Formula & Space group & System & Method & Result \\
\hline
ScMoN$_{3}$ & Ama2, no. 40 & (100)-plane biaxial strain: +4.5% & PBEsol & lowest optical phonon at the zone centre (negative if imaginary) -104.4 cm⁻¹ \\
Ti$_{6}$Mn$_{4}$FeRu & I4/mmm, no. 139 & - & PET-OMat-S (machine-learned potential) & transverse speed of sound in a polycrystal 3.123 km/s; elastic Debye temperature 437.9 K \\